First-principles data

compound; case; method; remark; lower limit of log10 of the uptake rate on Ru(0001) over that on bare Al2O3 (250 °C); lower limit of log10 of the uptake rate on Ru(0001) over that on bare Al2O3 (350 °C); upper limit of log10 of the uptake rate on Ru(0001) over that on bare Al2O3 (250 °C); upper limit of log10 of the uptake rate on Ru(0001) over that on bare Al2O3 (350 °C)
bare Ru(0001) versus bare amorphous Al2O3; "initial uptake of bis(ethylcyclopentadienyl)ruthenium after the inhibitor (dimethylamino)trimethylsilane (100 Pa; a layer with a one-molecule gap in each cell wherever it stays, which leaves bare Al2O3 with none), at 10 Pa precursor"; transition-state theory on optB88-vdW//r2SCAN+rVV10 (no better than guessing on published processes); "r2SCAN+rVV10 missed its lab check on sticking probabilities; first steps on ideal surfaces, not a film's selectivity; one patch of a glass that a learned potential made; the limits are for a further step that takes 1 s or no time; this approach missed its lab check on selectivity; uptake on Ru(0001) may be too high; uptake on bare Al2O3 may be too high"; 0.0; 8.0; 17.4; 17.4